First-principles data

## monoclinic Au8BaCu4 [C2/m, no. 12], neutral antisite Au on the Cu sublattice, 26-atom cell, chemical potentials of the pure elements
HSE06 results
remark: doubtful: it includes the strain energy of another functional's geometry
formation energy E_f: 0.11 eV

## SrRhF6 [R-3m], neutral F interstitial, 24-atom cell, from the pure elements
LDA results
remark: doubtful: it includes the strain energy of another functional's geometry
formation energy E_f: 0.13 eV

## CdSn4Te5 [I4/mmm], neutral Cd-on-Te antisite (next to 4 Cd and 2 Sn), 50-atom cell, from the pure elements
HSE06 results
remark: doubtful: it includes the strain energy of another functional's geometry
formation energy E_f: 1.99 eV

## tetragonal AgAlIn4Se8 [P-42m, no. 111], neutral H at an interstitial site, 28-atom cell, chemical potentials of the pure elements
PBEsol results
remark: doubtful: the cell, or its vacuum, may be too small for this result
formation energy E_f: 0.86 eV

## rhombohedral Ca2PRh3 [R-3m, no. 166], neutral missing Ca atom, 24-atom cell, chemical potentials of the pure elements
r²SCAN+SOC results
formation energy E_f: 1.97 eV

## tetragonal Ba3ClInS4 [I4/mcm, no. 140], neutral O at an interstitial site, 36-atom cell, chemical potentials of the pure elements
PBEsol results
formation energy E_f: -0.96 eV

## Pb3CdSn2Te6 [Pm], neutral Sn vacancy (site 1 of 2), 24-atom cell, from the pure elements
PBEsol results
formation energy E_f: 1.20 eV

## orthorhombic AgSeTeY [Cmm2, no. 35], neutral antisite Te on the Se sublattice, 32-atom cell, chemical potentials of the pure elements
PET-OMat-S+D3(BJ) (machine-learned potential) results
formation energy E_f: 0.67 eV